First-principles data

| formula | system | theory | remark | isotropic ¹⁷⁷Hf hyperfine coupling a [MHz] | axial ¹⁷⁷Hf hyperfine coupling b (A∥ = a + 2b) [MHz] |
|---|---|---|---|---|---|
| ferroelectric orthorhombic HfO2 | complex formed by scandium at the hafnium position and fluorine at the oxygen position, charge +1, spin 1/2, on the O site with 3 Hf at a mean 2.10 Å, about C1 symmetry, nucleus: Hf with 7 O at 2.09 to 2.21 Å, 2.14 Å from the atom with the most spin | DD-PBE0 on HSE06 geometries | a lower, rearranged state exists; the electron may be partly the host's own; the isotropic part lacks core polarization | -19.7 | -0.75 |